strained cells' stresses (r2SCAN) run on β-FeP4 in C2/c finished: longitudinal modulus CL as entered in AMSET = 315 GPa